## Ni3Cs4F10 (No. 64)
r2SCAN+U results
B0: 40 GPa

## In3Zr3Hf2 (No. 71)
r2SCAN meta-GGA results
B0: 105 GPa

## Sc2MnSe2S2 (No. 8)
r2SCAN meta-GGA results
B0: 61 GPa

## Sr2CaUO6 (P21/c)
r2SCAN meta-GGA results
B0: 109 GPa